First-principles data

Crystal	Symmetry	System	Method	Surface energy per unit area [J/m²]
InPdY	P-62m, hexagonal	(11-21)-oriented surface	r2SCAN	1.14